Simulation summary

When substitutional gallium on the silicon site in α-quartz silicon(IV) oxide (P3_221) (charge +1, spin 1, about C1 symmetry, nucleus: O with 2 Si at 1.59 to 1.64 Å, 2.48 Å from the atom with the most spin) is calculated with DFT-HSE06 (remark: HSE06, which gave the structure, may spread the hole too far; the sign means little, as η is near 1), the electric quadrupole interaction constant eQV_zz/h of O-17 is -4.85 MHz and the quadrupolar asymmetry parameter ηQ is 0.97.